DFT results

| Compound | Case | Functional | Remark | Result |
|---|---|---|---|---|
| NH2/NH-terminated amorphous Si3N4 (4.3 NH2/nm², 4.3 NH/nm²) | reaction [C4H10N]H* + HfCp(NMe2)3 → [C4H10N]Hf(C5H5)(NMe2)2* + HNMe2 (HfCp(NMe2)3 = (cyclopentadienyl)tris(dimethylamido)hafnium) at a full inhibitor layer of butylamine (bound by BuNH2 → C4H11N*; 1.7 per nm²), less one molecule per cell,, 1.16 nm² supercell, gas pressure 10 Pa | transition-state theory on HSE06-D3(BJ)//r2SCAN+rVV10 | not checked against measurements; its edge-sharing tetrahedra may be unusually reactive; one patch of a glass that a learned potential made; the slab has a lower form; with estimated vibrations | Arrhenius activation energy of the reaction from the adsorbed state at 250 °C 0.66 eV; lg(k/s⁻¹) for the reaction starting from the adsorbed state, 250 °C 5.4; log k_b (base 10, backward reaction, s⁻¹) at 250 °C 12.5; log10 of the reaction probability per impingement at T = 250 °C -2.6 |
| non-crystalline HfO2 with 6.7 surface OH groups per square nanometer | reaction C4H9S* + H2O → BuSH + OH* at a full inhibitor layer of butanethiol (bound by BuSH + OH* → C4H9S* + H2O; 3.3 per nm²), 1.19 nm² supercell, gas pressure 10 Pa | transition-state theory on HSE06-D3(BJ)//r2SCAN+rVV10 | r2SCAN+rVV10 missed its lab check on layers' densities and losses; an upper limit; from a constrained structure, not a true saddle; one patch of a glass that a learned potential made; with estimated vibrations | Arrhenius activation energy of the reaction from the adsorbed state at 250 °C 0.94 eV; lg(k/s⁻¹) for the reaction starting from the adsorbed state, 250 °C 5.9; log10 of the reaction probability per impingement at T = 250 °C -6.1 |
| bare Ru(0001) surface | reaction Ru(chd)(CO)3 → Ru(chd)(CO)2* + CO* (Ru(chd)(CO)3 = tricarbonyl(1,3-cyclohexadiene)ruthenium) at a full inhibitor layer of acetylacetone (enol) (bound by Hacac → C5H7O2* + ½ H2; 2.5 per nm²), 1.57 nm² supercell, gas pressure 10 Pa | transition-state theory on rev-vdW-DF2//r2SCAN+rVV10 | not checked against measurements; from a constrained structure, not a true saddle; the inhibitors move aside, over an unknown barrier; the top may be a constrained point on the way into the layer; with estimated vibrations | Arrhenius activation energy of the reaction from the adsorbed state at 250 °C 1.44 eV; lg(k/s⁻¹) for the reaction starting from the adsorbed state, 250 °C -1.8; log k_b (base 10, backward reaction, s⁻¹) at 250 °C -8.8; log10 of the reaction probability per impingement at T = 250 °C -14.5 |
| bare Cu(111) | reaction MoCl5 → MoCl4* + Cl* at a full inhibitor layer of acetic acid (bound by AcOH → C2H3O2* + ½ H2; 6.7 per nm²), 1.48 nm² cell, gas at 10 Pa | transition-state theory on rev-vdW-DF2//r2SCAN+rVV10 | not checked against measurements; the adsorbed precursor is ionized, so this holds only at about one per cell; the inhibitors move aside, over an unknown barrier; with estimated vibrations | Arrhenius activation energy of the reaction from the adsorbed state at 400 °C 1.44 eV; lg(k/s⁻¹) for the reaction starting from the adsorbed state, 400 °C 1.6; log10 of the one-way (forward) rate per site in s⁻¹ at 400 °C, with no reverse reaction -4.9 |
| non-crystalline Al2O3 with 7.2 surface OH groups per square nanometer | reaction O-H* + MoOCl4 → O-MoOCl3* + HCl at a full inhibitor layer of acetic acid (bound by AcOH + OH* → C2H3O2* + H2O; 5.4 per nm²), 1.11 nm² supercell, gas pressure 10 Pa | transition-state theory on rev-vdW-DF2//r2SCAN+rVV10 | not checked against measurements; one patch of a glass that a learned potential made; the reference layer relaxed to a lower form; the slab has a lower form; with estimated vibrations | Arrhenius activation energy of the reaction from the adsorbed state at 400 °C 2.89 eV; lg(k/s⁻¹) for the reaction starting from the adsorbed state, 400 °C -8.4; log k_b (base 10, backward reaction, s⁻¹) at 400 °C 2.2; −k_B d ln k_des/d(1/T) of the gaseous product at 400 °C 0.21 eV; log10[k_des(product) (s⁻¹)] at 400 °C 12.7; log10 of the reaction probability per impingement at T = 400 °C -21.1 |
| α-cristobalite SiO2(101) slab with 4.9 Si-H terminations per nm² of surface | reaction Si-H* + MoOCl4 → Si-Cl* + MoHOCl3, 1.63 nm² supercell, gas pressure 10 Pa | transition-state theory on optB88-vdW//r2SCAN+rVV10 | r2SCAN+rVV10 missed its lab check on sticking probabilities | Arrhenius activation energy of the reaction from the adsorbed state at 250 °C 1.14 eV; lg(k/s⁻¹) for the reaction starting from the adsorbed state, 250 °C 1.2; log k_b (base 10, backward reaction, s⁻¹) at 250 °C 0.3; log10 of the reaction probability per impingement at T = 250 °C -10.6 |
| bare W(110) | reaction MoCp2H2 → MoH(C5H5)2* + H* (MoCp2H2 = bis(cyclopentadienyl)dihydridomolybdenum) at a full inhibitor layer of (dimethylamino)trimethylsilane (bound by SiMe3(NMe2) → SiC5H14N* + ½ H2; 2.0 per nm²), 1.48 nm² cell, gas at 10 Pa | transition-state theory on r2SCAN+rVV10 | not checked against measurements; from a constrained structure, not a true saddle; the inhibitors move aside, over an unknown barrier; the top may be a constrained point on the way into the layer; with estimated vibrations | Arrhenius activation energy of the reaction from the adsorbed state at 250 °C 1.05 eV; log10 A (s⁻¹), reaction from the adsorbed state, 250 °C 12.1; lg(k/s⁻¹) for the reaction starting from the adsorbed state, 250 °C 2.0; log k_b (base 10, backward reaction, s⁻¹) at 250 °C -2.9; log10 of the reaction probability per impingement at T = 250 °C -10.2 |
| bare Mo(110) | reaction Mo(CO)6 → Mo(CO)5* + CO* at a full inhibitor layer of aniline (bound by aniline → C6H6N* + ½ H2; 2.6 per nm²), 1.54 nm² cell, gas at 10 Pa | transition-state theory on optB88-vdW//r2SCAN+rVV10 | not checked against measurements; with estimated vibrations | Arrhenius activation energy of the reaction from the adsorbed state at 250 °C 1.37 eV; lg(k/s⁻¹) for the reaction starting from the adsorbed state, 250 °C -4.2; log k_b (base 10, backward reaction, s⁻¹) at 250 °C -3.1; log10 of the reaction probability per impingement at T = 250 °C -16.0 |
| hydroxylated (-111) surface of monoclinic ZrO2, with 4.5 bridging OH groups per nm² | reaction O-H* + SiMe3(NMe2) → O-SiMe3* + HNMe2 (SiMe3(NMe2) = (dimethylamino)trimethylsilane), 1.33 nm² supercell, gas pressure 10 Pa | transition-state theory on ωB97M-V//r2SCAN+rVV10 | r2SCAN+rVV10 missed its lab check on sticking probabilities; includes a rearrangement of the surface | Arrhenius activation energy of the reaction from the adsorbed state at 250 °C 0.91 eV; lg(k/s⁻¹) for the reaction starting from the adsorbed state, 250 °C 3.4 |
| non-crystalline TiO2 with 4.1 surface OH groups per square nanometer | reaction O-H* + Hf(NMe2)4 → O-Hf(NMe2)3* + HNMe2 (Hf(NMe2)4 = tetrakis(dimethylamido)hafnium) at a full inhibitor layer of bis(dimethylamino)dimethylsilane (bound by SiMe2(NMe2)2 + H* → SiC4H12N* + C2H7N; 2.0 per nm²), 1.46 nm² supercell, gas pressure 10 Pa | transition-state theory on r2SCAN+rVV10 | not checked against measurements; from a constrained structure, not a true saddle; one patch of a glass that a learned potential made; the true top may be higher; with estimated vibrations | Arrhenius activation energy of the reaction from the adsorbed state at 250 °C 0.69 eV; log10 A (s⁻¹), reaction from the adsorbed state, 250 °C 9.2; lg(k/s⁻¹) for the reaction starting from the adsorbed state, 250 °C 2.6; log k_b (base 10, backward reaction, s⁻¹) at 250 °C 1.0; log10 of the reaction probability per impingement at T = 250 °C -9.2 |
| bare TiN(100) surface | reaction MoOCl4 → MoOCl3* + Cl* at a full inhibitor layer of pyridine (bound by pyridine → C5H4N* + ½ H2; 4.5 per nm²), 1.78 nm² supercell, gas pressure 10 Pa | transition-state theory on optB88-vdW//r2SCAN+rVV10 | not checked against measurements; each molecule is taken to wait as the bound ion; its electronic state is in doubt; the adsorbed precursor is ionized, so this holds only at about one per cell; with estimated vibrations | Arrhenius activation energy of the reaction from the adsorbed state at 400 °C 0.90 eV; lg(k/s⁻¹) for the reaction starting from the adsorbed state, 400 °C 4.2; log10 of the one-way (forward) rate per site in s⁻¹ at 400 °C, with no reverse reaction 3.8 |
| bare (001) face of TiSi2 in the C54 structure (Strukturbericht notation) | reaction [C4H9O3P]H* + MoCl5 → [C4H9O3P]MoCl4* + HCl at a full inhibitor layer of butylphosphonic acid (bound by BuPO3H2 → PC4H10O3* + H*; 3.8 per nm²), 1.57 nm² supercell, gas pressure 10 Pa | transition-state theory on rev-vdW-DF2//r2SCAN+rVV10 | not checked against measurements; each molecule is taken to wait as the bound ion; from a constrained structure, not a true saddle; the adsorbed precursor is ionized, so this holds only at about one per cell; the constraint may raise the top; the products lie above the transition state; the slab has a lower form; with estimated vibrations | Arrhenius activation energy of the reaction from the adsorbed state at 400 °C 1.40 eV; lg(k/s⁻¹) for the reaction starting from the adsorbed state, 400 °C 0.2 |